Calculated properties

| Compound | Symmetry | Method | Result | lab value |
|---|---|---|---|---|
| AlLiGe2N4 | I-42m | r²SCAN | theoretical density 4.60 g/cm³; signed distance to the hull of all other phases (positive above) 41 meV atom⁻¹; energy of cohesion 4.73 eV per atom | - |
| TaRh5Bi2 | I4/mmm | r²SCAN | theoretical density 11.75 g/cm³; signed distance to the hull of all other phases (positive above) 158 meV atom⁻¹; energy of cohesion 5.20 eV per atom; electronic density of states at the Fermi level N(EF) 0.61 per eV per atom | - |
| Al3OsLu2 | R-3m | r²SCAN | theoretical density 9.48 g/cm³; signed distance to the hull of all other phases (positive above) 76 meV atom⁻¹; energy of cohesion 5.16 eV per atom; electronic density of states at the Fermi level N(EF) 0.63 per eV per atom | - |
| BiCa2I | Fd-3m | r²SCAN+rVV10 | theoretical density 4.91 g/cm³; signed distance to the hull of all other phases (positive above) 26 meV atom⁻¹; energy of cohesion 3.46 eV per atom | - |
| Os3Sn4O14 | Pnnm | r²SCAN | theoretical density 8.72 g/cm³; signed distance to the hull of all other phases (positive above) 24 meV atom⁻¹; energy of cohesion 5.17 eV per atom | - |
| SnTiMn2Li4O8 | P4122 | r²SCAN+U | theoretical density 4.45 g/cm³; signed distance to the hull of all other phases (positive above) 33 meV atom⁻¹ | - |
| wurtzite MgSe | P63mc | r²SCAN+rVV10 | theoretical density 3.29 g/cm³; signed distance to the hull of all other phases (positive above) 19 meV atom⁻¹; energy of cohesion 3.71 eV per atom | MgSe (phase not stated): density 4.21 g/cm³, cohesive energy 662 kJ/mol (heats of formation) |
| BaHf20Se12 | P2/m | r²SCAN | theoretical density 10.53 g/cm³; signed distance to the hull of all other phases (positive above) 48 meV atom⁻¹; energy of cohesion 5.86 eV per atom; electronic density of states at the Fermi level N(EF) 0.23 per eV per atom | - |
| Al2Fe9Zr6Si | P63/mcm | r²SCAN | theoretical density 6.93 g/cm³; signed distance to the hull of all other phases (positive above) 3 meV atom⁻¹; energy of cohesion 5.24 eV per atom; electronic density of states at the Fermi level N(EF) 0.60 per eV per atom | - |
| BeCd3Te4 | P-43m | r²SCAN+rVV10 | theoretical density 5.69 g/cm³; signed distance to the hull of all other phases (positive above) 29 meV atom⁻¹; energy of cohesion 2.69 eV per atom | - |
| Sc2Hf5Ti2N10 | C2/m | r²SCAN | theoretical density 9.20 g/cm³; signed distance to the hull of all other phases (positive above) 51 meV atom⁻¹; energy of cohesion 7.08 eV per atom; electronic density of states at the Fermi level N(EF) 0.22 per eV per atom | - |
| Bi4Mo2O13 | P1 | r²SCAN+rVV10 | theoretical density 7.49 g/cm³; signed distance to the hull of all other phases (positive above) 101 meV atom⁻¹; energy of cohesion 4.70 eV per atom | - |
| Pd9Co | P4/mmm | r²SCAN | theoretical density 11.56 g/cm³; signed distance to the hull of all other phases (positive above) 13 meV atom⁻¹; energy of cohesion 4.17 eV per atom; electronic density of states at the Fermi level N(EF) 1.26 per eV per atom | - |
| LaO3 | Cmcm | r²SCAN | theoretical density 5.76 g/cm³; signed distance to the hull of all other phases (positive above) 59 meV atom⁻¹; energy of cohesion 5.42 eV per atom | - |
| Y5Ge4Te | Pmmn | r²SCAN | theoretical density 5.95 g/cm³; signed distance to the hull of all other phases (positive above) 61 meV atom⁻¹; energy of cohesion 4.93 eV per atom; electronic density of states at the Fermi level N(EF) 0.47 per eV per atom | - |
| Hf3C2Sb2 | P-3m1 | r²SCAN | theoretical density 9.76 g/cm³; energy of cohesion 6.45 eV per atom; electronic density of states at the Fermi level N(EF) 0.169 per eV per atom | - |
| LaLuB2O6 | P21/c | r²SCAN | theoretical density 6.23 g/cm³; signed distance to the hull of all other phases (positive above) 43 meV atom⁻¹; energy of cohesion 7.06 eV per atom | - |
| PtTe | R-3m | rev-vdW-DF2 | theoretical density 11.57 g/cm³; signed distance to the hull of all other phases (positive above) -6 meV atom⁻¹; electronic density of states at the Fermi level N(EF) 0.49 per eV per atom | - |
| MoTaS3 | P6322 | r²SCAN | theoretical density 7.15 g/cm³; signed distance to the hull of all other phases (positive above) 44 meV atom⁻¹; energy of cohesion 5.52 eV per atom | - |
| Al5Bi3O12 | Ia-3d | r²SCAN+rVV10 | theoretical density 6.91 g/cm³; signed distance to the hull of all other phases (positive above) 52 meV atom⁻¹; energy of cohesion 5.61 eV per atom | - |
| TiHf3RbN5 | P21/m | r²SCAN | theoretical density 9.54 g/cm³; signed distance to the hull of all other phases (positive above) 43 meV atom⁻¹; energy of cohesion 6.51 eV per atom | - |
| β-Bi2Pd | - | r²SCAN+rVV10 | theoretical density 11.79 g/cm³; energy of cohesion 3.35 eV per atom; electronic density of states at the Fermi level N(EF) 0.417 per eV per atom | density 11.87 g/cm³ (β, X-ray density) |
| MnTa2Si6 | Immm | r²SCAN | theoretical density 7.91 g/cm³; signed distance to the hull of all other phases (positive above) 109 meV atom⁻¹; energy of cohesion 5.52 eV per atom; electronic density of states at the Fermi level N(EF) 0.22 per eV per atom | - |
| Zn30OTe24S5 | C2 | HSEsol | theoretical density 5.62 g/cm³; signed distance to the hull of all other phases (positive above) 50 meV atom⁻¹ | - |
| V2KO5 | P21/m | GGA-PBEsol | theoretical density 2.70 g/cm³; signed distance to the hull of all other phases (positive above) 12 meV atom⁻¹ | - |
| RhMg4LiF12 | P21 | r²SCAN | theoretical density 3.62 g/cm³; signed distance to the hull of all other phases (positive above) 48 meV atom⁻¹; energy of cohesion 4.63 eV per atom | - |
| SrLa2W2ReN9 | P3c1 | r²SCAN | theoretical density 8.94 g/cm³; signed distance to the hull of all other phases (positive above) 49 meV atom⁻¹ | - |
| Li3Ag2AuGa4Al2O12 | Cmcm | r²SCAN | theoretical density 6.58 g/cm³; signed distance to the hull of all other phases (positive above) 22 meV atom⁻¹; energy of cohesion 4.81 eV per atom | - |
| Hg2Ta3C2 | R-3m | r²SCAN | theoretical density 15.22 g/cm³; signed distance to the hull of all other phases (positive above) 154 meV atom⁻¹; energy of cohesion 6.04 eV per atom; electronic density of states at the Fermi level N(EF) 0.49 per eV per atom | - |
| PaGe2 | Cmcm | r²SCAN | theoretical density 9.77 g/cm³; signed distance to the hull of all other phases (positive above) 44 meV atom⁻¹; energy of cohesion 5.12 eV per atom; electronic density of states at the Fermi level N(EF) 0.89 per eV per atom | - |
| Al4In6Cd5S20 | I-4 | r²SCAN+rVV10 | theoretical density 3.96 g/cm³; signed distance to the hull of all other phases (positive above) 37 meV atom⁻¹; energy of cohesion 3.75 eV per atom | - |
| ScZrN2 | I41/amd | revTPSS | theoretical density 5.84 g/cm³; electronic density of states at the Fermi level N(EF) 0.24 per eV per atom | - |